Q: What does PET-OMat-S (machine-learned potential) give for substitutional Br on the S site (BrS) (site 2 of 3) in WNbS3Se (space group P3m1, #156) (1 in every 12 substituted) (remark: doubtful: it includes the strain energy of another functional's geometry)?
A: The substitution energy is 1.19 eV.

Q: What does SevenNet-0+D3(BJ) (machine-learned potential) give for substitutional Ti on the Bi site (TiBi) (site 1 of 3) in Bi3SbSe3Te3 (space group P1, #1) (1 in every 9 substituted)?
A: The substitution energy is -1.61 eV.

Task: estimate the r²SCAN result for Zn substituting for B in BAl3P2As2 (space group P3m1) (1 in 4).
Answer: substitution energy -0.89 eV

Task: estimate the MACE-MPA-0 (machine-learned potential) result for substitutional O on the N site (ON) (site 2 of 4) in ordered Ta0.5Nb0.5N (space group Pmm2, #25) (1 in every 12 substituted).
Answer: substitution energy -0.46 eV

Q: What does GGA-PBEsol give for substitutional I on the S site (IS) in Be3CdSSe3 (space group R3m, #160) (1 in every 4 substituted)?
A: The substitution energy is 2.81 eV.

Q: What does PET-OMat-S (machine-learned potential) give for substitutional Pb on the In site (PbIn) in GaInPSb (space group R3m, #160) (1 in every 7 substituted)?
A: The substitution energy is 0.78 eV.

Task: estimate the GGA-PBEsol result for substitutional Te on the S site (TeS) (next to 1 Cd and 3 Mg) in ordered Mg0.5Cd0.5S (space group P3m1, #156) (1 in every 18 substituted).
Answer: substitution energy 1.21 eV

Q: What does GGA-PBEsol give for substitutional Ir on the Nb site (IrNb) in sulvanite NbCu3S4 (space group P-43m, #215) (1 in every 4 substituted)?
A: The substitution energy is 4.89 eV.

Task: estimate the MS2 result for As substituting for Ge (next to 4 Ge) in SiGe (space group R-3m) (1 in 16) (remark: doubtful: it includes the strain energy of another functional's geometry).
Answer: substitution energy 0.55 eV

Task: estimate the optB88-vdW result for substitutional La on the Zr site (LaZr) in TiZrHf2O8 (space group I-42m, #121) (1 in every 4 substituted) (remark: doubtful: it includes the strain energy of another functional's geometry).
Answer: substitution energy 2.81 eV

Task: estimate the SCAN result for substitutional Mn on the Mo site (MnMo) (next to 1 Mo, 4 Si, 6 Ta and 4 Zr) in Mo2Ta3Zr3Si4 (space group Amm2, #38) (1 in every 4 substituted) (remark: doubtful: it includes the strain energy of another functional's geometry).
Answer: substitution energy 0.47 eV

Task: estimate the GGA-PBEsol result for substitutional N on the O site (NO) (3-fold site) in Nb2LiNaO6 (space group R3, #146) (1 in every 24 substituted).
Answer: substitution energy 5.31 eV

Task: estimate the r²SCAN+rVV10 result for Sn substituting for Sb (site 3 of 4) in Ge2Sb4SeTe7 (space group P1) (1 in 8).
Answer: substitution energy -0.34 eV

Task: estimate the GGA-PBEsol result for Hf substituting for Sc in ScAlN2 (space group R-3m) (under +2% of biaxial strain in the (0001) plane ({111} on the underlying cubic axes), 1 in 8) (remark: doubtful: it includes the strain energy of another functional's geometry).
Answer: substitution energy -0.18 eV

Q: What does rev-vdW-DF2 give for substitutional Fe on the Mo site (FeMo) (next to 6 Se) in MoNbSSe3 (space group P3m1, #156) (1 in every 6 substituted)?
A: The substitution energy is 2.11 eV.

Q: What does GGA-PBEsol give for Zn substituting for Al in TiTaAlC (space group P-3m1) (1 in 8)?
A: The substitution energy is 0.71 eV.

Q: What does LDA give for substitutional In on the Sn site (InSn) in ordered Sn0.2Si0.8C (space group P3m1, #156) (1 in every 4 substituted) (remark: doubtful)?
A: The substitution energy is 0.86 eV.

Task: estimate the GGA-PBE result for substitutional Sc on the Hf site (ScHf) in NaCl-type HfC (1 in every 16 substituted) (remark: doubtful: it includes the strain energy of another functional's geometry).
Answer: substitution energy 0.97 eV

Q: What does PBEsol+D3(BJ) give for substitutional Na on the Li site (NaLi) in In2AgLiTe4 (space group I-4, #82) (1 in every 4 substituted) (remark: doubtful: it includes the strain energy of another functional's geometry)?
A: The substitution energy is 0.53 eV.

Q: What does PET-OMAD-S (machine-learned potential) give for substitutional Pb on the Sb site (PbSb) (6-fold site) in GeSb4Te4 (space group P-3m1, #164) (1 in every 16 substituted)?
A: The substitution energy is -0.47 eV.

Q: What does r²SCAN+rVV10 give for Bi substituting for S (next to 1 Mo and 2 Nb) in NbWMo2S8 (space group Pmm2) (1 in 16) (remark: doubtful: it includes the strain energy of another functional's geometry)?
A: The substitution energy is 2.38 eV.

Task: estimate the GGA-PBEsol result for substitutional Sb on the Pb site (SbPb) in rocksalt PbSe (space group Fm-3m, #225) (1 in every 16 substituted) (remark: doubtful: it includes the strain energy of another functional's geometry).
Answer: substitution energy 1.14 eV

Q: What does r²SCAN give for substitutional P on the S site (PS) in a sheet of SnTiSSe3 (1 in every 6 substituted) (remark: doubtful: it includes the strain energy of another functional's geometry)?
A: The substitution energy is 2.33 eV.

Task: estimate the GGA-PBEsol result for substitutional Sb on the Mo site (SbMo) in MoNbN2 (space group P-6m2, #187) (1 in every 9 substituted).
Answer: substitution energy 3.92 eV